First-principles data

According to DFT-PBEsol, monoclinic (P21/c) ZrO2 with Zn on 3.12% of the cation sites and W on 3.12% of the cation sites (stress-free, one quasi-random Zr30ZnWO64 cell) (remark: not checked against measurements) has a shortest edge length of the pseudo-cubic unit cell of 5.119 Å, an intermediate-length cell edge in the pseudocubic setting of 5.198 Å and a longest edge of the pseudocubic cell of 5.289 Å.
At the optB88-vdW//rev-vdW-DF2 level, Ir(CH2CCH2)* dissociation into Ir* and CH2CCH2* on Si-terminated IrSi(011) (b < a < c setting) (remark: this method puts whole depositions too far uphill) shows a ΔE_r (each adsorbed species calculated separately) of 0.61 eV.
At the r²SCAN + transition-state theory with r²SCAN vibrations level, Al vacancy in LiAl [Fd-3m] (remark: this method missed its lab check on diffusion in compounds; its lowest form is Li vacancy plus Li on Al's site) shows a lg D of the migrating defect, D in cm² s⁻¹, 300 °C of -15.2.
At the LAK + Boltzmann transport level, face-centered cubic Rh(100) with one adsorbed Ti atom in each surface cell (A = 116 Å² per surface cell) (remark: the same calculation in r2SCAN missed its lab check) shows a surface diffuseness 1 − p (0 = fully specular) of 0.550, a Δρ·d per surface, thick-film limit of 3.63 μΩ cm nm, a σ_diff per defect of 12.7 Å² and an increase in ρt over the clean surface, normalized to 1 defect per nm² of 0.84 μΩ cm nm.
At the ωB97M-V/SMD//B3LYP-D4 level, the second transition state in the aqueous cleavage of the Si-O bond of Si(OH)2F-OSi(OH)3 (a cluster model of SiO2) by H2O2 (keeping its O-O bond) (3 further explicit waters, etchant at 1 mol/L, associative path; at this point: H transfer) shows a Wiberg bond index (WBI) for the Si-O bond to the departing group of 0.45, an IAO-derived charge of the silicon center of 1.91 e and an IAO-derived partial atomic charge on the O being displaced of -0.91 e.
According to r²SCAN+rVV10 with PBEsol's Born charges and ε∞, TiO2 (rutile) ((001)-oriented film with 50% of the coherent strain on SnO2, I-4 symmetry, axes of the ideal rutile cell, a ≤ b, monodomain at 0 K and fixed strain) (remark: this method missed its lab check; its symmetry isn't settled; undoped rutile TiO2 comes out much too soft) has an average total (electronic + ionic) dielectric constant of 211, a zero-frequency dielectric constant for E ⊥ film plane of 304, a static ε_r (E ∥ a) of 164, a static relative permittivity along the b axis of 164 and a total (ionic + electronic) dielectric constant in the c direction of 304.
At the r²SCAN with semicore states level, an O atom (bonded to 2 In, 1 Ga and 1 Zn at 1.88 to 2.27 Å) in amorphous InGaZnO_x (In/Ga/Zn molar ratio 3/1/2) (defect-free, melt-quenched sample 4) (remark: such values missed their lab check; a learned potential made the glass; the sign means little, as η is near 1) shows a ¹⁷O NMR quadrupolar coupling parameter C_Q of -2.24 MHz.
According to HSE06 ΔSCF on r²SCAN geometries, Si on Ge's site next to interstitial F in diamond-cubic Ge [Fd-3m] (at the measured lattice, charge -1, atom: Ge with 1 Si at 2.41 Å, 3 Ge at 2.43 to 2.48 Å and 1 F at 2.74 Å, 2.4 Å from the defect) (remark: such values missed their lab check; one k-point can split like atoms by about 0.3 eV) has a Ge 2p BE shift vs. pristine crystal of -0.41 eV.
At the DFT-HSE06 level, interstitial carbon adjacent to interstitial carbon in diamond (carbon) (energetically preferred configuration in each charge state) shows an Ω_rel for q = +1 with E_F at the valence-band maximum of 18.6 Å3, a relaxation volume of the defect with charge +1, electron chemical potential at the CBM of 19.4 Å3, a minimum dE_f/dε over defect orientations for biaxial tensile strain in the (001) plane, q = +1, E_F at the VBM of -1018 meV/%, a biaxial strain coefficient of the defect formation energy ((001) plane, tensile positive), highest value over all orientations, charge state +1, Fermi energy at the valence-band edge of -842 meV/%, a strain derivative of the defect formation energy for uniaxial stress along [110] (tensile strain positive), charge state +1, E_F at the VBM, minimum over defect orientations of -857 meV/% and a maximum strain derivative of the defect formation energy over orientations, uniaxial tension along [110], charge state +1, Fermi level at the VBM of -110 meV/%.
At the ωB97X-D3(BJ) level, the transition state of the gas-phase reaction CH3C(O)OH + SiF(OSiH3)3 → HF + Si(OSiH3)3(OC(O)(CH3)) (singlet path; second reactant: a molecular model of a fluoride; surface modeled: silica) shows a distance between the Si and O atoms of the bond being made of 1.75 Å and a MBO of the forming Si–O bond of 0.82.
According to transition-state theory on HSE06-D3(BJ)//r²SCAN+rVV10, the reaction O-H* + MoCl5 → O-MoCl4* + HCl at a full inhibitor layer of pinacolborane (bound by HBpin + H* → BC6H12O2* + H2; 2.8 per nm²) on amorphous SiO2 film surface with an areal OH density of 4.1/nm² (surface cell area 1.45 nm², p = 10 Pa) (remark: not checked against measurements; one patch of a glass that a learned potential made; the reference layer relaxed to a lower form; the slab has a lower form; with estimated vibrations) has a log10 of the first-order rate constant for reaction of the adsorbed species, in s⁻¹, at 400 °C of -5.4.
At the PBE0-D3(BJ) on r²SCAN+rVV10 geometries level, the reaction Si-O + HCl → Si-Cl + H-O of one molecule with one Si-O bond in Si27C18O45H54 model of organosilicate glass (SiCOH) with a methyl-to-silicon ratio of 2:3 (minimum over the sampled bonds of this type) (remark: the same calculation in r2SCAN+rVV10 missed its lab check on reaction energies; the glass is a bond-switching model) shows a reaction energy relative to the gas-phase molecule and the pristine glass (negative = exothermic) of -0.23 eV.
According to r²SCAN on r²SCAN+rVV10 geometries, a Cl atom (bonded to Ti; one of 2 alike) of intact adsorbed TiCl4 on Mo(110)-(2×1) with 0.5 ML of O in threefold hollow sites (adsorbate coverage of 0.89 per nm²) (remark: partly dissociated, with a bond stretched by over 18%; at best metastable, as a reacted form is lower) has a net Bader charge of the chlorine atom in the ground state of -0.51 e, a final-state Bader charge of Cl, including the core-hole charge of 0.04 e and a ΔN_Bader of the adsorbate (core-hole state minus ground state, overestimates charge transfer) of 0.75.
At the r²SCAN + one-dimensional multiphonon theory with HSE06 coupling level, interstitial carbon in monoclinic gallium sesquioxide (total magnetic moment 0 μB for q = +2 and 1 μB for q = +1) (remark: one charge is never the lowest (negative U); from an extrapolated curve; other routes probably dominate; such values missed their lab check badly, and real capture can be far faster) shows a direct multiphonon-emission cross section for conduction-band electron capture at room temperature, q = +2 of 6.8e-18 cm².
According to ωB97X-D3(BJ), gaseous Mn(OAc)⁺ (sextet, cation of: (acetato)manganese) has a Hirshfeld atomic charge of Mn of 1.04 e, a Hirshfeld charge on the acetato ligand of -0.04 e, an unpaired spin population on manganese from Hirshfeld analysis of 4.76 and a Hirshfeld spin population on the acetato ligand of 0.24.
According to DFT-r2SCAN, B-substituted wurtzite AlN (16.7% cation-site substitution) ((0001)-oriented film at +3% biaxial strain, single Al40B8N48 special quasirandom structure, monodomain) (remark: not checked against measurements) has an elastic stiffness constant C11 of 347 GPa, an elastic stiffness constant C12 of 93 GPa, an elastic stiffness constant C13 of 108 GPa, an elastic stiffness constant C33 of 326 GPa and an elastic stiffness constant C44 of 137 GPa.
At the r²SCAN+rVV10 level, pseudomorphic Fe on graphene (3 ML) shows a surface work function of 5.32 eV, a d_min between first-ML atoms and substrate C of 2.15 Å, a Bader charge per atom in the first layer of 0.18 e, an absolute value of the Hirshfeld-projected spin moment per atom, top layer of 2.78 μB and a surface-layer d-band centre with respect to the Fermi level of -1.07 eV.
According to HSE06 (partly with r²SCAN force constants) + T-matrix, a substitutional nickel impurity at the silicon site in 3C-carborundum (defect charge -1, spin magnetic moment 3 μ_B) (remark: not checked against measurements; the defect's scattering is probably a little low; a weak resonance can come from the cell's size; leaves out scattering by the defect's spin or reorientation; from a small supercell, whose images affect the defect strongly) has a ν_res for phonon scattering of 6.0 THz.
According to LAK on r²SCAN geometries, Sb-substituted 4H-SiC (P63mc, 6.25% of Si atoms replaced, dopant density 3.0×10²¹ cm⁻³) (neutral dopants periodically arranged on quasi-cubic sites (4 C neighbors, symmetry 3m), undoped lattice constants from r2SCAN, SOC omitted) (remark: not checked against measurements; another form is close in energy, and other methods may prefer it) has a free electrons per dopant of 1.
According to DFT-PBEsol, adsorbed Co cluster of size n = 6 on Ti(0001) (no reaction with the surface) (remark: the same calculation in r2SCAN+rVV10 missed its lab check; a larger cell may hold a lower, longer shape; the program warned about an electronic state; the slab's magnetism may be an artefact; the heaped form may be barely stable, or a saddle; its magnetic state differs between methods) has an energy of the heaped or upright form less the flat-lying form of 1.52 eV.
According to r²SCAN + Boltzmann transport with a constant mean free path, ZrSi2 [Cmcm] (r2SCAN structure, axes c < a < b) (remark: not checked against measurements) has an orbital magnetoresistance with the field perpendicular to the current (three-axis average, field × mean free path = 100 T nm) of 1.6 %, an orbital magnetoresistance with the field perpendicular to the current (three-axis average, field × mean free path = 1000 T nm) of 49 %, an ordinary (orbital) longitudinal magnetoresistance averaged over three axes at a field–mean-free-path product of 100 T nm of 0.92 % and an ordinary (orbital) longitudinal magnetoresistance averaged over three axes at a field–mean-free-path product of 1000 T nm of 28 %.
According to harmonic transition-state theory on r²SCAN+rVV10//rev-vdW-DF2, the reaction Cu(acac)2* → Cu(CH3C(O)CHC(CH2)O)(acac)* + H* on Al-terminated θ-CuAl2(001) precovered with 3.8 CH3 per nm² (1.83 nm² cell, acac: acetylacetonate) (remark: the same calculation in rev-vdW-DF2 missed its lab check on clean surfaces' barriers; the surface itself rearranges; it may split as it lands; the search may have missed a lower arrangement of the layer; may be too fast, as any rise to the separated fragments isn't counted) has a log10 k_fwd (s⁻¹) at 200 °C of 3.3, a log10 k_fwd (s⁻¹) at 300 °C of 4.8 and a log10 k_fwd (s⁻¹) at 400 °C of 6.0.
According to PBEsol on r²SCAN geometries, the I2 stacking fault on (0001) in a random wurtzite Al0.917Y0.083N alloy (neglecting segregation) (remark: the same calculation in r2SCAN missed its lab check) has a stacking fault energy of 263 mJ/m².
At the r²SCAN+rVV10 level, one Pb atom on free-standing pristine monolayer GaS (where it lands, in a periodic sheet of 64 atoms) shows a highest occupied level relative to vacuum on the atom side of -4.21 eV and an energy of the lowest unoccupied state referenced to the atom-side vacuum level of -3.72 eV.